crystal & space group & system & theory & avg. NN distance r$_{NN}$ [Å] & mean bond length between the Cu site and its 8 nearest neighbours [Å] \\
\hline
CoCu & Pm$\bar{3}$m & using the CoPd cell parameters & DFT-PBEsol & 2.555 & 2.555 \\